When a surface Zn atom (bonded to 3 O, and to O of the adsorbate; 2.7 Å below the adsorbate-free surface's top heavy atom) beside intact adsorbed H2O2 on bare amorphous InGaZnO4 (coverage 0.86 per nm²) is calculated with HSE06 ΔSCF on r2SCAN+rVV10 geometries (remark: its lab check passed, but had no case like this; one small patch, and a learned potential made the glass; its calibration, in a metal, may not carry over; at best metastable, as a reacted form is lower), the core-level Zn 2p3/2 binding energy (from the vacuum level of the adsorbate-free surface, calibrated to one measured line) is 1027.41 eV.